Simulation summary

Calculations on Ba3CaTe4 (P2/c) with r2SCAN+rVV10 yield an enthalpy of formation of -2.04 eV/atom.
Calculations on TaTi2Zr3N6 (C2/m) with r²SCAN yield an enthalpy of formation of -1.77 eV/atom.